DFT results

| Compound | System | Method | Remark | Result |
|---|---|---|---|---|
| wurtzite-structure AlN containing 12.5 at.% beryllium and 12.5 at.% zirconium relative to total cations | unstressed, one Al36Be6Zr6N48 SQS, uniform polarity inversion across the flat-layer hexagonal state | HSE06 on r2SCAN+rVV10 geometries | not checked against measurements | switching barrier 168.4 meV per formula unit |
| wurtzite AlN with Hf on 2.08% of the cation sites and C on 2.08% of the anion sites | 0 GPa, one Al47HfCN47 quasirandom supercell, lowest of the unconstrained ferroelectric switching paths found, 48 formula units | LDA | not checked against measurements | switching barrier 86.7 meV per formula unit |
| wurtzite ZnO with Li on 4.17% of the cation sites and compensating vacancies on 2.08% of the O sites | stress-free, one quasi-random Zn46Li2O47 cell, uniform polarization reversal through the layered hexagonal structure | HSE06 on r2SCAN+rVV10 geometries | not checked against measurements | switching barrier 111.2 meV per formula unit |
| polar orthorhombic (Pca21) ZrO2 | (011) film at -3% biaxial strain, uniform polarization reversal with the polar and spacer layers swapping roles | r²SCAN | not checked against measurements | switching barrier 27.7 meV per formula unit; spontaneous polarization (half the charge switched along c) 57.8 μC/cm² |
| wurtzite GaN with Ca on 8.33% of the cation sites and Zr on 8.33% of the cation sites | (0001) film at +2% biaxial strain, one quasi-random Ga40Ca4Zr4N48 cell, lowest unconstrained path found for polarization reversal in 48 formula units | r²SCAN | not checked against measurements | switching barrier 77.9 meV per formula unit |
| Pca2₁ Hf0.5Zr0.5O2 with 6.25% Sr on cation sites, compensated by vacancies on 3.12% of O sites | Hf15Zr15Sr2O62 SQS (one configuration), (001) film strained biaxially by -2%, collective polarization reversal, anions crossing the cation planes, Pbcm-mediated | r²SCAN | not checked against measurements | switching barrier 128.0 meV per formula unit; energy of the reversed state relative to the start, with the dopants left in place 0.3 meV per formula unit; spontaneous polarization (half the charge switched along c) 61.8 μC/cm² |
| wurtzite-structure AlN containing 16.7 at.% magnesium and 16.7 at.% hafnium relative to total cations | (0001) film, biaxial strain ε = -2%, one Al32Mg8Hf8N48 quasirandom cell, lowest-lying unconstrained +P to −P path found, 48 f.u. | r2SCAN+rVV10 | not checked against measurements | switching barrier 69.3 meV per formula unit |
| wurtzite-structure AlN containing 12.5 at.% magnesium and 4.17 at.% tungsten relative to total cations | unstressed, one Al40Mg6W2N48 SQS, uniform polarity inversion across the flat-layer hexagonal state | HSE06 on r2SCAN+rVV10 geometries | not checked against measurements | switching barrier 135.9 meV per formula unit |
| wurtzite-structure GaN containing 4.17 at.% strontium and 4.17 at.% hafnium relative to total cations | unstressed, one Ga44Sr2Hf2N48 SQS, uniform polarity inversion across the flat-layer hexagonal state | LDA | not checked against measurements | switching barrier 420.7 meV per formula unit; energy of the reversed state relative to the start, with the dopants left in place 6.4 meV per formula unit; spontaneous polarization (half the charge switched along c) 131.2 μC/cm² |
| polar orthorhombic (Pca21) ZrO2 with Al on 6.25% of the cation sites and Ta on 6.25% of the cation sites | (001) film at 0% biaxial strain, one quasi-random Zr28Al2Ta2O64 cell, uniform polarization reversal through the tetragonal structure | GGA-PBEsol | not checked against measurements | switching barrier 29.2 meV per formula unit; energy of the reversed state relative to the start, with the dopants left in place 2.8 meV per formula unit; spontaneous polarization (half the charge switched along c) 48.3 μC/cm² |
| wurtzite Al0.67Sc0.33N with Zn on 8.33% of the cation sites and Si on 8.33% of the cation sites | stress-free, one quasi-random Al24Sc16Si4Zn4N48 cell, lowest unconstrained path found for polarization reversal in 48 formula units | LDA | not checked against measurements | switching barrier 57.2 meV per formula unit |
| polar orthorhombic (Pca21) HfO2 with Sc on 6.25% of the cation sites and V on 6.25% of the cation sites | stress-free, one quasi-random Hf28Sc2V2O64 cell, uniform polarization reversal through the tetragonal structure | LDA | not checked against measurements; the tetragonal structure is distorted | switching barrier 44.1 meV per formula unit; energy of the reversed state relative to the start, with the dopants left in place 5.2 meV per formula unit; spontaneous polarization (half the charge switched along c) 52.8 μC/cm² |